Calculated properties

- tetragonal GaMn [I41/amd, tetragonal]: DFT-r2SCAN states at the Fermi level per eV per atom of its element (Mn 3d) 0.37, states at the Fermi level per eV per atom of its element (Ga 4s) 0.025, states at the Fermi level per eV per atom of its element (Ga 4p) 0.16
- tetragonal Ga2NbNi9 [P4/mmm, tetragonal]: DFT-r2SCAN states at the Fermi level per eV per atom of its element (Nb 4d) 0.17, states at the Fermi level per eV per atom of its element (Ni 3d) 0.58, states at the Fermi level per eV per atom of its element (Ga 4s) 0.025, states at the Fermi level per eV per atom of its element (Ga 4p) 0.089
- Ba2Zn2SnAs4 [C2/m]: r2SCAN+rVV10 states at the Fermi level per eV per atom of its element (Ba 5d) 0.016, states at the Fermi level per eV per atom of its element (Zn 3d) 0.002, states at the Fermi level per eV per atom of its element (Sn 5s) 0.052, states at the Fermi level per eV per atom of its element (Sn 5p) 0.012, states at the Fermi level per eV per atom of its element (As 4s) 0.001, states at the Fermi level per eV per atom of its element (As 4p) 0.069
- monoclinic SeTeTi [C2/m, monoclinic]: r2SCAN+rVV10 states at the Fermi level per eV per atom of its element (Ti 3d) 0.57, states at the Fermi level per eV per atom of its element (Te 5s) 0.005, states at the Fermi level per eV per atom of its element (Te 5p) 0.11, states at the Fermi level per eV per atom of its element (Se 4p) 0.075
- monoclinic MgPd4Ta [C2/m, monoclinic]: DFT-r2SCAN states at the Fermi level per eV per atom of its element (Ta 5d) 1.09, states at the Fermi level per eV per atom of its element (Pd 4d) 0.25
- tetragonal BDyPt3 [P4mm, tetragonal]: DFT-r2SCAN states at the Fermi level per eV per atom of its element (Dy 5d) 0.18, states at the Fermi level per eV per atom of its element (Pt 5d) 0.084, states at the Fermi level per eV per atom of its element (B 2p) 0.11
- bcc elemental bismuth: r2SCAN+rVV10 states at the Fermi level per eV per atom of its element (Bi 6s) 0.026, states at the Fermi level per eV per atom of its element (Bi 6p) 0.57
- tetragonal CuDySb2 [P4/nmm, tetragonal]: DFT-r2SCAN states at the Fermi level per eV per atom of its element (Dy 5d) 0.25, states at the Fermi level per eV per atom of its element (Cu 3d) 0.095, states at the Fermi level per eV per atom of its element (Sb 5s) 0.029, states at the Fermi level per eV per atom of its element (Sb 5p) 0.36
- BaMgIn3 [I4mm]: DFT-r2SCAN states at the Fermi level per eV per atom of its element (Ba 5d) 0.41, states at the Fermi level per eV per atom of its element (In 5s) 0.052, states at the Fermi level per eV per atom of its element (In 5p) 0.39
- tetragonal As4Cu6Sr [I4/mmm, tetragonal]: DFT-r2SCAN states at the Fermi level per eV per atom of its element (Sr 4d) 0.15, states at the Fermi level per eV per atom of its element (Cu 3d) 0.18, states at the Fermi level per eV per atom of its element (As 4s) 0.027, states at the Fermi level per eV per atom of its element (As 4p) 0.46
- Sc3Co2Cu [P4/mmm]: DFT-r2SCAN states at the Fermi level per eV per atom of its element (Sc 3d) 0.54, states at the Fermi level per eV per atom of its element (Co 3d) 0.20, states at the Fermi level per eV per atom of its element (Cu 3d) 0.14
- cubic MnNbRu2 [Fm-3m, cubic]: DFT-r2SCAN states at the Fermi level per eV per atom of its element (Nb 4d) 0.69, states at the Fermi level per eV per atom of its element (Mn 3d) 0.37, states at the Fermi level per eV per atom of its element (Ru 4d) 0.75